InGaAlAs3 (space group Imm2), uniaxially strained by -1.5% along [010], zero transverse strain
functional: PBE
mean nearest-neighbor separation: 2.513 Å
shortest In–X distance (X in the first shell): 2.622 Å
longest In bond length in the first coordination shell: 2.634 Å

BiSb3Se6, sheet, biaxially strained in plane by +0.75%
functional: PBEsol
mean nearest-neighbor separation: 2.809 Å
thickness t measured between outermost atomic centres: 6.846 Å
shortest Sb–X distance (X in the first shell): 2.723 Å
longest Sb bond length in the first coordination shell: 3.053 Å

Si6Ge5Sn (space group Cm), +3% shear, axes [010] and [100]
functional: PBE
mean nearest-neighbor separation: 2.413 Å
shortest Sn–X distance (X in the first shell): 2.545 Å
longest Sn bond length in the first coordination shell: 2.643 Å

ordered SnS1.5Te0.5 (space group P3m1), +2.4% (0001) biaxial strain, out-of-plane dimension fixed
functional: PBE+D3(BJ)
mean nearest-neighbor separation: 2.685 Å
shortest Sn–X distance (X in the first shell): 2.628 Å
longest Sn bond length in the first coordination shell: 2.931 Å

ordered In0.75Ga0.25 (space group Cmmm), -4.5% (100) biaxial strain, out-of-plane dimension fixed
functional: r²SCAN
mean nearest-neighbor separation: 3.077 Å
shortest In–X distance (X in the first shell): 3.077 Å
longest In bond length in the first coordination shell: 3.176 Å

ScYN2 (space group P4/mmm), lattice fixed to that of GdYN2
functional: PBEsol
mean nearest-neighbor separation: 2.445 Å
mean distance d_avg of the 6 nearest atoms from the Sc site: 2.445 Å

AlAs, +4.5% shear, axes [110] and [001]
functional: PBEsol
mean nearest-neighbor separation: 2.441 Å
shortest As–X distance (X in the first shell): 2.441 Å
longest As bond length in the first coordination shell: 2.482 Å

MoN (space group P63/mmc), +3% biaxial strain in the (0001) plane, other dimensions held
functional: PBE
mean nearest-neighbor separation: 2.202 Å
shortest Mo–X distance (X in the first shell): 2.186 Å
longest Mo bond length in the first coordination shell: 2.249 Å

Pb3CdSe4 (space group R-3m), lattice fixed to that of Pb3ZnSe4
functional: PBE
mean nearest-neighbor separation: 2.981 Å
mean distance d_avg of the 6 nearest atoms from the Cd site: 2.875 Å

HfVO4 (space group Cmmm), uniaxially strained by +2.25% along [001], zero transverse strain
functional: PBEsol
mean nearest-neighbor separation: 1.966 Å
shortest V–X distance (X in the first shell): 1.917 Å
longest V bond length in the first coordination shell: 1.986 Å

Zr2TiPtSi4 (space group Pm), +2% biaxial strain in the (100) plane, other dimensions held
functional: r²SCAN
mean nearest-neighbor separation: 2.562 Å
shortest Si–X distance (X in the first shell): 2.439 Å
longest Si bond length in the first coordination shell: 3.020 Å

CoNiGeSi (space group Pm), +2.25% shear strain between [001] and [010]
functional: PBEsol
mean nearest-neighbor separation: 2.282 Å
shortest Si–X distance (X in the first shell): 2.237 Å
longest Si bond length in the first coordination shell: 2.795 Å